| Compound | Space group | System | Functional | Remark | Result |
|---|---|---|---|---|---|
| VMoS₄ | P6̄m2, #187 | - | rev-vdW-DF2 | - | magnetic moment 0.1 μB/atom |
| AgPdRb₂F₆ | I4/mmm, #139 | uniaxial strain ε = -3% along [001] | GGA-PBEsol | doubtful | uniaxial stress, positive in tension -2.527 GPa |
| Ti₂NbZrO₈ | C222, #21 | - | PET-OMat-S (machine-learned potential) | - | shear modulus (Hill average) 37.48 GPa; Young's modulus (Hill average) 104.9 GPa |
| SnCd₇ | P4/mmm, #123 | - | GGA-PBEsol | - | bulk modulus 59 GPa |